Computed values

compound & system & theory & remark & result \\
\hline
freestanding polar orthorhombic (Pmn2_1) HfO₂ (011) slab with 5 cation layers & indexed on a 3.4 × 5.1 × 3.8 Å cell, with 1 × (OH⁻ added on the positive face and H⁺ added on the negative face) per 43 Å² cell, faces named by its polarization as cut & r²SCAN+rVV10 & not checked against measurements; the film left that phase as it relaxed, and what it became depends on the search & mean d(M–O_3c) at the P⁺ surface 2.14 angstrom; average net atomic charge (Bader) of oxygen with 3 cation neighbors at the polarization's positive face -1.33 e; mean d(M–O_4c) at the P⁺ surface 2.18 angstrom; average net atomic charge (Bader) of oxygen with 4 cation neighbors at the polarization's positive face -1.34 e; d_avg(OH–cation) for 2-fold coordination at the positive polar surface 2.20 angstrom; average QTAIM charge of OH with 2 cation neighbors at the surface with positive polarization charge -0.70 e \\
nonpolar o-phase (Pbcn) ZrO₂ (011) film with 8 layers of metal ions and vacuum on both sides & indexed in a 5.0 × 5.6 × 5.2 Å basis, double-sided H₂O adsorption, 3 per side per 38 Å² cell & r²SCAN+rVV10 & not checked against measurements; the Pbcn crystal isn't quite a minimum; sensitive to the arrangement of H & mean d(M–O_3c) on the higher-E_vac face 2.14 angstrom; mean atoms-in-molecules (AIM) charge per O atom bonded to 3 cations at the face whose vacuum level lies higher -1.33 e; mean bond length of OH with 1 nearest-neighbour cation at the face of higher vacuum energy 2.08 angstrom; average Bader charge of OH bonded to 1 cation on the surface with the higher vacuum level -0.68 e; average bond length of OH bonded to 2 cations on the surface with the higher vacuum level 2.18 angstrom; avg. Bader charge of 2-fold cation-coordinated OH on the slab face with higher E_vac -0.70 e \\
isolated TiO₂(112) slab of 6 cation layers cleaved from bulk anatase (I41/amd) & 2 N substituted for 3 O, 1× per 29 Å² surface cell on each side & r²SCAN+rVV10 & not checked against measurements & mean d(M–O_3c) at the surface 2.03 angstrom; Bader partial charge averaged over surface oxygen atoms bridging 3 cations -1.25 e \\
M-phase (P21/c) Hf₀.₅Zr₀.₅O₂ (111) film with 8 layers of metal ions and vacuum on both sides & alternating Hf/Zr layers, coverage of 4 H₂O per 49 Å² surface cell on each side & r²SCAN+rVV10 & not checked against measurements; sensitive to the arrangement of H & mean bond length of oxygen with 3 cation neighbours on the face of lower vacuum level E_vac 2.11 angstrom; average Bader charge of O bonded to 3 cations at the surface with the lower vacuum level -1.31 e; mean bond length of oxygen with 4 cation neighbours on the face of lower vacuum level E_vac 2.18 angstrom; average Bader charge of O bonded to 4 cations at the surface with the lower vacuum level -1.35 e; avg. bond length of OH bound to 1 cation (lower-E_vac face) 2.13 angstrom; average partial charge (Bader) on OH attached to 1 cation on the face where the vacuum level is lower -0.70 e \\